compound; space group; system; theory; remark; result; lab value
barium niobium oxide (Ba2Nb2O7); C2/m, monoclinic; -1.5% uniaxial strain along [010]; DFT-LDA; -; theoretical E_gap 4.18 eV; -
Zn3V2O8; Cmce; -; DFT (PBEsol); -; ΔEf -1.97 eV atom⁻¹; -
Bi2Si2O7; C2/m; -; PBEsol+D3(BJ); -; ΔEf -2.22 eV atom⁻¹; -
cubic perovskite strontium ferrate(IV); Pm-3m, cubic; -; DFT-LDA; -; "DOS within ~0.4 eV of EF 0.271 states/eV per atom; spin polarization P close to the Fermi level -35.13 %; largest single-site spin moment (m_max) 2.629 Bohr magnetons"; ordered moment 2.7 μB (perovskite, for Fe, 77 K, helical spin structure)
Zn4SSe2Te; Amm2; -; DFT-LDA; -; effective mass of electrons 0.10 m_0; -
SrCuO6I; P312, trigonal; -0.75% uniaxial strain along [1-100]; SevenNet-0+D3(BJ) (machine-learned potential); without LO-TO splitting; highest optical phonon frequency at Γ 642 cm-1; -
AlBN2; R3m, rhombohedral; at 4.5 GPa; r2SCAN meta-GGA; -; theoretical direct band gap 4.624 eV; -
Cd4Zn3S5Te2; R3m, rhombohedral; -0.5% biaxial strain in the (0001) plane; PET-OMat-S+D3(BJ) (machine-learned potential); -; "E(ε) − E(0) 0.334 meV/atom; average of the two in-plane principal stresses (tension taken as positive) -0.433 GPa"; -
Na2InSbBr6; R3, rhombohedral; -; DFT (PBEsol); -; static relative permittivity 18.9; -
Sr2BN2H; R-3m, rhombohedral; -; DFT (PBEsol); -; effective mass of electrons 0.47 m_0; -
intermetallic Mg8Cu2AlZn; P422, tetragonal; +1% uniaxial strain along [001]; HSE06 hybrid DFT; -; theoretical E_gap 0.00 eV; -
calcium gold germanide (CaAuGe); P-6m2, hexagonal; -; PET-OMat-S (machine-learned potential); -; lowest optical-branch frequency at the BZ center (negative for an imaginary mode) 94.46 cm-1; -
cadmium zinc telluride (Cd3ZnTe4); Pmm2, orthorhombic; -; HSE06 hybrid DFT; -; volume 33.7 Å³/atom; -
intermetallic TiRhCu; C2/c, monoclinic; +4.5% biaxial strain in the (010) plane; rMS-RPBEl; -; volume 14.8 Å³/atom; -
hafnium platinum nickel silicide (HfPtNiSi2); I-4m2, tetragonal; -; DFT (PBEsol); without LO-TO splitting; highest optical phonon frequency at Γ 553 cm-1; -
CaAgMgSi2; I-4m2; on the lattice of CaAgZnSi2; r2SCAN meta-GGA; -; theoretical E_gap 0.00 eV; -